| compound | system | theory | remark | enthalpy relative to AbA BcB stacking [meV per unit cell] | interlayer separation measured between the facing planes of atoms [Å] |
|---|---|---|---|---|---|
| bilayer MoSSe at the midpoint between AbA/BcB and AbA/CaC stacking (bottom layer Se-Mo-S, top layer S-Mo-Se, read upward) | under a normal load of 2 GPa, stacking sequence read from the bottom, uppercase = anion | optB86b-vdW | not checked against measurements; sensitive to the choice of valence shells | 29.19 | 2.902 |